{"formula": "ZrVSb", "sg": "I4/mmm", "case": "(001) surface, 14.3 Å film", "xc": "PBEsol+DMFT", "theoretical energy band gap [eV]": 0.00}
{"formula": "Ag6Cu", "sg": "R-3m, no. 166", "xc": "HSE", "theoretical energy band gap [eV]": 0.00}
{"formula": "Cd4MgZnS6", "sg": "P1, no. 1", "xc": "HSE", "theoretical energy band gap [eV]": 2.60}
{"formula": "MgSc2Se", "sg": "R-3m", "xc": "HSE", "theoretical energy band gap [eV]": 0.00}
{"formula": "HfNb5C4", "sg": "C2/m, no. 12", "case": "(100) slab, 6.6 Å film", "xc": "HSEsol", "theoretical energy band gap [eV]": 0.00}
{"formula": "W2SeTe3", "sg": "Pmc21, no. 26", "xc": "rVV10", "theoretical energy band gap [eV]": 0.77}
{"formula": "Mg3ZnO4", "sg": "Imm2, no. 44", "case": "(100) slab, 7.0 Å film", "xc": "HSE", "theoretical energy band gap [eV]": 3.84}
{"formula": "Mg2PtPd3", "sg": "Cmmm, no. 65", "case": "(010) slab, 12.1 Å film", "xc": "HSE", "theoretical energy band gap [eV]": 0.00}